First-principles data

Formula	Symmetry	System	Method	Remark	Result
Mg2Cd4Te3Se3	No. 1	-	GGA-PBEsol	-	directional harmonic mean hole mass ⟨1/mh*⟩⁻¹ 0.252 m_0; energy relative to the composition-weighted average of MgCd2Te3 and MgCd2Se3 in their Cc forms 8.593 meV/atom
Cu2LaSbO2SSe	No. 44	-	r²SCAN	-	directional harmonic mean hole mass ⟨1/mh*⟩⁻¹ 1.135 m_0; energy relative to the composition-weighted average of Cu2Sb2O2SSe and Cu2La2O2SSe in their P4mm forms -52.56 meV/atom
ordered Cd0.8Zn0.2Te	No. 82	-	GGA-PBEsol	-	directional harmonic mean hole mass ⟨1/mh*⟩⁻¹ 0.147 m_0; Voigt–Reuss–Hill shear modulus 15.73 GPa; isotropic Young's modulus in the Voigt–Reuss–Hill (VRH) scheme 42.06 GPa; stiffness matrix element C11 60.09 GPa; stiffness matrix element C12 32.09 GPa
RbZnAuTe2	Cmme	-	r²SCAN	-	directional harmonic mean hole mass ⟨1/mh*⟩⁻¹ 0.560 m_0
Pb4CdS5	I4/m	-	GGA-PBEsol	-	directional harmonic mean hole mass ⟨1/mh*⟩⁻¹ 0.317 m_0; Voigt–Reuss–Hill shear modulus 27.99 GPa; isotropic Young's modulus in the Voigt–Reuss–Hill (VRH) scheme 72.71 GPa; stiffness matrix element C11 119.5 GPa; stiffness matrix element C12 43.35 GPa
ordered Mg0.5Zn0.25Cd0.25Te0.125S0.125Se0.75	No. 8	-	WC	-	directional harmonic mean hole mass ⟨1/mh*⟩⁻¹ 0.792 m_0
AcZnPO	No. 129	-	r²SCAN	-	directional harmonic mean hole mass ⟨1/mh*⟩⁻¹ 0.414 m_0
Zr4S7Se	Cm	sheet, 2 layers	r2SCAN+D3(BJ)	-	directional harmonic mean hole mass ⟨1/mh*⟩⁻¹ 0.277 m_0
BiSb3P4S4	P1	-	mTASK	-	directional harmonic mean hole mass ⟨1/mh*⟩⁻¹ 0.487 m_0
ScInCrF6	No. 5	-	PBEsol+U	doubtful	directional harmonic mean hole mass ⟨1/mh*⟩⁻¹ 8.717 m_0
AcCdAsO	No. 129	-	GGA-PBEsol	-	directional harmonic mean hole mass ⟨1/mh*⟩⁻¹ 0.234 m_0
Cs2KRbMg2Cd2Sb4	Fmm2	-	GGA-PBEsol	doubtful: the gap is so narrow that the bands may be inverted	directional harmonic mean hole mass ⟨1/mh*⟩⁻¹ 0.365 m_0
Mg5HgO6	No. 12	-	rev-vdW-DF2	doubtful	directional harmonic mean hole mass ⟨1/mh*⟩⁻¹ 2.466 m_0
Sb2Si2O7	No. 12	-	r²SCAN	-	directional harmonic mean hole mass ⟨1/mh*⟩⁻¹ 1.163 m_0
ordered Mg0.2Zn0.8Se0.8Te0.2	No. 44	-	r²SCAN	-	directional harmonic mean hole mass ⟨1/mh*⟩⁻¹ 0.364 m_0
Sb3AsS6	P21/m	-	r2SCAN+D3(BJ)	-	directional harmonic mean hole mass ⟨1/mh*⟩⁻¹ 0.600 m_0